Calculated properties

- Ag3SF2 (Immm): SevenNet-l3i5 (machine-learned potential) (remark: without LO-TO splitting) top zone-centre optical mode 252 1/cm
- Fe$_5$Mn$_2$Ti (I4/mmm, No. 139): LDA magnetization M 0.37 μB per atom